Simulation summary

At the SevenNet-l3i5 (machine-learned potential) level, Ti₃VN₄ (space group #221) shows a S-wave velocity of the polycrystalline material of 4.569 km s⁻¹ and a Debye temperature ΘD from the average sound velocity of 719.8 K.